Task: estimate the r2SCAN result for GaAl2As3 (space group Cc) (remark: signs depend on the cell's orientation).
Answer: electro-optic tensor element r$_{33}$ 1.73 pm/V, electro-optic tensor element r$_{21}$ 1.17 pm/V, electro-optic tensor element r$_{62}$ 1.17 pm/V, electro-optic tensor element r$_{11}$ -1.16 pm/V, electro-optic tensor element r$_{42}$ -0.82 pm/V and electro-optic tensor element r$_{51}$ -0.82 pm/V